DFT results

atomic O adlayer on the Co/Si-terminated CoSi(100) surface, 10.3 O atoms/nm²; BEEF-vdW on rescaled rev-vdW-DF2 geometries (remark: the same calculation in rev-vdW-DF2 missed its lab check on pure metals; the clean slab may be magnetic; metastable, as a structure with a displaced host atom lies lower); mean E_ads per O from H2O(g) with release of H2(g), negative for exothermic adsorption -0.09 eV
chemisorbed atomic O layer on the Pt(111) surface, 4.2 O atoms/nm²; rev-vdW-DF2 (remark: this method missed its lab check on pure metals); mean E_ads per O from H2O(g) with release of H2(g), negative for exothermic adsorption 1.20 eV
atomic O adlayer on the Si/Ti-terminated Ti5Si3(0001) surface, 4.2 O atoms/nm²; rev-vdW-DF2 (remark: this method missed its lab check on pure metals); mean E_ads per O from H2O(g) with release of H2(g), negative for exothermic adsorption -2.23 eV
chemisorbed atomic O layer on the Ru(0001) surface, 10.5 O atoms/nm²; RPBE on rescaled rev-vdW-DF2 geometries (remark: the same calculation in rev-vdW-DF2 missed its lab check on pure metals); mean E_ads per O from H2O(g) with release of H2(g), negative for exothermic adsorption 0.22 eV